Calculated properties

Compound; Symmetry; System; Method; Result
BaGa; I4/mmm; V_Ba (q = 0) defect (12-fold site), 64-atom cell; DFT-r2SCAN; "average outward displacement of the defect's nearest neighbors -0.106 Å; largest displacement of a host atom 0.506 Å"
Cu₂ZnSnSe₄; I4̄2m; Si_Sn defect, 1 in 4; DFT-r2SCAN; computed ε(lowest unoccupied) − ε(highest occupied) 0.093 eV